Phosphorus replacing arsenic (site 2 of 3) in ordered AlAs₀.₇₅Sb₀.₂₅ (R3m) (1-in-12 replacement) was studied in DFT-PBE (remark: doubtful), where its ΔE_sub equals -0.15 eV.

Bismuth replacing lead in PbSnSSe (R3m) (1-in-7 replacement) was studied in DFT-r2SCAN (remark: doubtful: it includes the strain energy of another functional's geometry), where its ΔE_sub equals 1.28 eV.

Within DFT-PBE, gallium replacing silicon (next to 4 C) in Si₄C₃Ge (Pm) (1-in-16 replacement) (remark: doubtful: it includes the strain energy of another functional's geometry) is found to have a ΔE_sub of -0.69 eV.

Sb substituting for Mg in ilmenite-type MgSnO3 (R-3) (1 in 8) was studied in DFT-PBEsol, where its ΔE_sub equals 5.81 eV.

Phosphorus replacing nitrogen in gallium mononitride (1-in-18 replacement) was studied in DFT-r2SCAN (remark: doubtful: it includes the strain energy of another functional's geometry), where its ΔE_sub equals 2.17 eV.

Hf substituting for Na in NaAu2 (Fd-3m) (1 in 8) was studied in optB86b-vdW (remark: doubtful: it includes the strain energy of another functional's geometry), where its ΔE_sub equals 1.47 eV.

Bromine replacing selenium (next to 4 Hg) in Hg₃Zn₃S₄Se₂ (P3m1) (1-in-6 replacement) was studied in DFT-PBE (remark: doubtful: it includes the strain energy of another functional's geometry), where its ΔE_sub equals -0.01 eV.

Bismuth replacing magnesium (site 1 of 4) in ordered Mg₀.₈₇₅Zn₀.₁₂₅S (Cmmm) (1-in-21 replacement) was studied in DFT-PBEsol, where its ΔE_sub equals 4.03 eV.